[r2SCAN+SOC] orthorhombic ordered Zr0.5Ti0.5PtSi (No. 26), (010) slab, 7.4 Å slab (remark: doubtful: it includes the strain energy of another functional's geometry): surface energy γ = 2.3 J/m^2
[MACE-MPA-0 (machine-learned potential)] orthorhombic GaAlAgPd6 (No. 42): ΔEf = -0.5 eV/atom
[DFT (PBEsol)] orthorhombic CoFeCuGe2 (No. 51): calculated band gap = 0.0 eV
[r2SCAN+SOC] RhSn4 (P4/nbm), (101) surface, 8.5 Å film (remark: doubtful: it includes the strain energy of another functional's geometry): surface energy γ = 0.6 J/m^2
[DFT (r2SCAN)] TaMo3 (Fm-3m), (110) surface, 8.9 Å film (remark: doubtful): density of states within about 0.2 eV of the Fermi energy = 0.696 states/eV per atom
[r2SCAN+SOC] tetragonal SnIn4Te5 (No. 139), (001) slab, 15.5 Å slab: density of states within about 0.2 eV of the Fermi energy = 0.423 states/eV per atom
[r2SCAN+D3(BJ)-ATM] tetragonal InIr2Zr (No. 139), (100) slab, 6.4 Å slab: work function Φ = 4.2 eV
[DFT (r2SCAN)] Zr2Pt3NiSi4 (P-4m2), neutral Pt vacancy (5-fold site), 40-atom cell: density of states within about 0.4 eV of the Fermi energy = 0.414 states/eV per atom
[hybrid DFT (HSE06)] trigonal ZnHg3Cd2S6 (No. 156), arsenic atom occupying a sulfur lattice site (AsS) (site 5 of 6), 1 in every 24 substituted (remark: doubtful: it includes the strain energy of another functional's geometry): substitution energy E_sub = 2.4 eV
[r2SCAN+SOC] tetragonal Zn5Pd4Hf (No. 123), (101) slab, 12.1 Å slab: density of states within about 0.2 eV of the Fermi energy = 0.403 states/eV per atom
[HSE06+D3(BJ)] monoclinic MoNbS3Se (No. 8), bismuth atom occupying a selenium lattice site (BiSe) (next to 3 Mo), 1 in every 6 substituted (remark: doubtful: the cell isn't fully relaxed): density of states within about 0.4 eV of the Fermi energy = 0.215 states/eV per atom, spin polarisation near the Fermi level = 4.15 %, net magnetic moment of the simulation cell (spin only) = 0.851 μB, maximum spin magnetic moment on a single atom = 0.317 μB
[DFT (r2SCAN)] tetragonal NiCs2Cl5 (No. 107), neutral vacant chlorine site (VCl) (site 1 of 2), supercell size: 32 atoms: maximum spin magnetic moment on a single atom = 0.954 μB
[HSE06@PBE] orthorhombic ordered Si0.5Ge0.5O2 (No. 65), (010) slab, 12.3 Å slab: calculated min. direct gap = 4.242 eV
[DFT (PBEsol)] orthorhombic Co2RhNiMg4Sb4 (No. 23): cell volume per atom = 18 Å^3/atom
[DD-r2SCANH] monoclinic Cd4Mg3S6Se (No. 8), neutral vacant cadmium site (VCd) (site 4 of 4), supercell size: 28 atoms (remark: doubtful: the run may have ended in a false, metastable or unconverged electronic or spin state): calculated largest Eg near the Fermi energy = 1.778 eV, calculated E_LUMO − E_HOMO = 0.000 eV, maximum spin magnetic moment on a single atom = 0.366 μB
[DFT (r2SCAN)] rhombohedral Al3Cu4 (No. 160), (11-20) slab, 6.8 Å slab: work function Φ = 4.4 eV